- tetragonal (P42/nmc) HfO2 doped with 12.5 cation% Si clustered on neighboring cation sites, no applied stress or strain, modeled with a Hf28Si4O64 cell: HSE06 on r2SCAN+rVV10 geometries (remark: the same calculation in r2SCAN+rVV10 missed its lab check; the monoclinic phase is strongly distorted; the tetragonal cell is distorted, and is tetragonal only on average) relative energy (monoclinic phase = 0) 10.9 meV per formula unit
- antipolar orthorhombic (Pbca) HfO2 doped with 25 cat.% Ge, 0 GPa, Hf24Ge8O64 quasirandom supercell, single configuration: r2SCAN+rVV10 (remark: not checked against measurements; the monoclinic phase is strongly distorted) relative energy (monoclinic phase = 0) 126.6 meV per formula unit